Calculated properties

Calculations on ZnGePAs (Cc, No. 9) with DFT-LDA yield an enthalpy of formation of -0.17 eV/atom.

With r2SCAN meta-GGA, we obtain for LaLuInF7 (Amm2) an enthalpy of formation of -3.81 eV/atom.

With HSE06 hybrid DFT, we obtain for Zr5Zn (P4/mmm, No. 123) (remark: doubtful: it includes the strain energy of another functional's geometry) an enthalpy of formation of -0.05 eV/atom.

With r2SCAN meta-GGA, we obtain for YZrZn2 (Fm-3m, No. 225) an enthalpy of formation of -0.28 eV/atom.

Calculations on Mg2AuNi (P4/mmm, No. 123) with r2SCAN meta-GGA yield an enthalpy of formation of -0.32 eV/atom.

With DFT (PBEsol), we obtain for BaSr3C8 (C2) an enthalpy of formation of 0.09 eV/atom.

With DFT (PBEsol), we obtain for ZrGeC2 (P3m1, No. 156) an enthalpy of formation of 0.25 eV/atom.

With PET-MAD-S 1.6 (machine-learned potential), we obtain for WAu2Ag (P4/mmm, No. 123) an enthalpy of formation of 0.22 eV/atom.

Calculations on Hf2Zr3NbN6 (P-62m, No. 189) with DFT-LDA yield an enthalpy of formation of -2.04 eV/atom.

Calculations on Sr2SnAgN (P4/mmm, No. 123) with HSE06 hybrid DFT yield an enthalpy of formation of -0.21 eV/atom.

Calculations on Sr2AuP (R3m, No. 160) with PBEsol+D3(BJ) yield an enthalpy of formation of -0.79 eV/atom.

Calculations on Au2SnSb2 (R-3m, No. 166) with DFT (PBEsol) yield an enthalpy of formation of -0.09 eV/atom.

With HSE06 hybrid DFT, we obtain for La6Pb3O2 (I4/mmm, No. 139) an enthalpy of formation of -1.57 eV/atom.

Calculations on MgTiCu4 (Cmmm) with rMS-RPBEl (remark: doubtful: it includes the strain energy of another functional's geometry) yield an enthalpy of formation of -0.10 eV/atom.

With PET-OMAD-S+D3(BJ) (machine-learned potential), we obtain for AuCu2PS4 (I-42m, No. 121) an enthalpy of formation of -0.27 eV/atom.

Calculations on ordered Ge0.5Si0.5S2 (I-4, No. 82) with HSE06 hybrid DFT yield an enthalpy of formation of -0.54 eV/atom.

With r2SCAN meta-GGA, we obtain for ScAuS2 (R3m) an enthalpy of formation of -1.27 eV/atom.

Calculations on MnCo3Ga4 (P4/mmm, No. 123) with PET-OMat-S (machine-learned potential) yield an enthalpy of formation of -0.23 eV/atom.

With WC, we obtain for InAl5As6 (C222, No. 21) (remark: doubtful: it includes the strain energy of another functional's geometry) an enthalpy of formation of -0.42 eV/atom.

Calculations on Zr4PtGa (I422, No. 97) with r2SCAN+SOC yield an enthalpy of formation of -0.67 eV/atom.

With DFT (PBEsol), we obtain for InGa3Al3N7 (R3m, No. 160) an enthalpy of formation of -0.82 eV/atom.

Calculations on Cu2CdSnSe2Te2 (Fmm2, No. 42) with DFT-LDA yield an enthalpy of formation of -0.13 eV/atom.

Calculations on ZnCN2 (R-3m) with RPA@r2SCAN yield an enthalpy of formation of -0.01 eV/atom.

With DFT-LDA, we obtain for Sc4As3S (Cmmm, No. 65) an enthalpy of formation of -1.70 eV/atom.